First-principles data

Within a calculation of effective masses (r2SCAN on HSE06+D3's structure, without spin-orbit coupling), CuGe2P3 (#36) is found to have an average effective mass of holes of 0.50 m0, a conduction-band density of states effective mass of 0.99 m0, a m*_e along the lightest axis of 0.31 m0, a m*_e along the heaviest axis of 0.35 m0, a CB to CB+1 separation ΔE at the CBM k-point of 0.03 eV and a hole DOS mass of 0.63 m0. Experimentally, CuGe2P3 (F-43m) has a hole mass of 0.56 m_e (optical effective mass, p-type, Hall and infrared reflectivity).
thorium nitride bromide (#129) (temperature: 300) was studied in Boltzmann equation in PBEsol, where its directionally averaged lattice thermal conductivity κ_l at 300 K from the phonon BTE with PBEsol force constants equals 7.06 W m-1 K-1.